Calculated properties

compound, case, functional, phonon resistivity ρph perpendicular to c at T = 300 K [μΩ cm], phonon-limited resistivity along the c axis at 300 K [μΩ cm], EPC constant λ, electronic mean free path at T = 300 K [nm], observed
silver, (111) plane strained biaxially by +1.5%, GGA-PBEsol, 1.777, 1.704, 0.132, 49.82, "unstrained Ag (Fm-3m): resistivity = 1.6 μΩ cm (300 K), electron–phonon coupling constant = 0.11 (tunnelling); unstrained Ag (cubic, Fm-3m): resistivity = 1.59 μΩ cm (293 K)"